DFT results

formula; space group; case; functional; remark; result
CsTlF3; Fm-3m; -; revTPSS; -; calculated minimum direct energy gap 2.784 eV
ZrTiO4; Cmmm; +0.75% uniaxial strain along [010]; PET-OMAD-S (machine-learned potential); -; volume 11.6 Å^3/atom
TiNiAl; Amm2; -; DFT (LDA); -; volume 13.2 Å^3/atom
Ga3PAs2; Pmm2; -; DFT-HSE06; doubtful: it includes the strain energy of another functional's geometry; energy difference ΔE with respect to the Pmn21 ordered configuration 0.632 meV/atom
AuCu3-type YIn3; Pm-3m; -; optB88-vdW; doubtful; avg. Fermi velocity vF 6.730 10⁵ m/s
RhCo; R-3m; +3.6% biaxial strain in the (11-20) plane, other dimensions held; DFT-PBE; -; net magnetic moment μ 1.27 μB per atom
Ga4AlP5; Imm2; -3.6% biaxial strain in the (001) plane; PET-OMat-S (machine-learned potential); -; "E_strained − E_unstrained 23.31 meV/atom; direction-averaged in-plane stress σip (positive for tension) -5.207 GPa"
Ta2TiN3; P-6m2; at 4 GPa; DFT (LDA); -; calculated band gap 0.00 eV
ZnTiWO6; Cm; +2% uniaxial strain along [100]; DFT-PBE; -; effective mass of electrons 1.50 m₀
Cd2AsBr; P3m1; -; AM05; -; formation energy from the elements -0.29 eV/atom
Ta3CN2; Imm2; +1.12% shear strain between [001] and [100]; DFT-PBEsol; -; "mean density of states in a window of roughly ±0.4 eV centred on EF 0.229 states/eV per atom; E_strained − E_unstrained 0.792 meV/atom; τ 1.987 GPa"
Zr2CSi; R-3m; -; DFT-PBE; -; volume 16.2 Å^3/atom